Within DFT-r2SCAN, CoPt2Cu (P4/mmm) is found to have a mass density of 15.75 g cm⁻³, a cohesive energy E$_{c}$ of 5.15 eV/atom and a total density of states (TDOS) at E$_{F}$ of 0.45 per eV per atom. Be2(BO3)(OH)·H2O (P1) was studied in r2SCAN+rVV10, where its mass density equals 2.09 g cm⁻³, its energy above the convex hull of competing phases equals -1 meV per atom and its cohesive energy E$_{c}$ equals 5.37 eV/atom. In experiments on Be2(BO3)(OH)(H2O) (berborite), the density is 2.05 g/cm³. cobalt metaborate (C2/c) was studied in r2SCAN+U, where its mass density equals 4.35 g cm⁻³. Within DFT-r2SCAN, TiTaN3 (Pnma) is found to have a mass density of 9.32 g cm⁻³, a cohesive energy E$_{c}$ of 6.68 eV/atom and a total density of states (TDOS) at E$_{F}$ of 0.08 per eV per atom. SbBr$_{4}$Cl (P-1) was studied in r2SCAN+D4, where its mass density equals 4.17 g cm⁻³ and its energy above the convex hull of competing phases equals 14 meV per atom. tI-Na$_{2}$ZnSn$_{5}$ was studied in DFT-PBE, where its mass density equals 4.97 g cm⁻³ and its cohesive energy E$_{c}$ equals 2.53 eV/atom. CaPt3B (P4mm) was studied in DFT-r2SCAN, where its mass density equals 13.45 g cm⁻³, its cohesive energy E$_{c}$ equals 5.84 eV/atom and its total density of states (TDOS) at E$_{F}$ equals 0.31 per eV per atom. V$_{2}$OF$_{3}$ (Cmcm) was studied in DFT-r2SCAN, where its mass density equals 4.20 g cm⁻³, its energy above the convex hull of competing phases equals 16 meV per atom, its cohesive energy E$_{c}$ equals 5.46 eV/atom and its total density of states (TDOS) at E$_{F}$ equals 0.08 per eV per atom. AgBaOBr (Pmma) was studied in DFT-PBE, where its mass density equals 4.60 g cm⁻³, its energy above the convex hull of competing phases equals 71 meV per atom and its cohesive energy E$_{c}$ equals 3.75 eV/atom. BaCO3·H2O (P21/m) was studied in r2SCAN+rVV10, where its mass density equals 3.62 g cm⁻³, its energy above the convex hull of competing phases equals 42 meV per atom and its cohesive energy E$_{c}$ equals 5.17 eV/atom. Within DFT-r2SCAN, Pd3Bi (P63/mmc) is found to have a mass density of 12.70 g cm⁻³, an energy above the convex hull of competing phases of 23 meV per atom, a cohesive energy E$_{c}$ of 3.86 eV/atom and a total density of states (TDOS) at E$_{F}$ of 0.58 per eV per atom. Within r2SCAN+D4, AcOBr (P4/nmm) is found to have a mass density of 7.79 g cm⁻³ and an energy above the convex hull of competing phases of -209 meV per atom. Experimentally, it has a density of 7.9 g/cm³ (tetragonal, 298 K).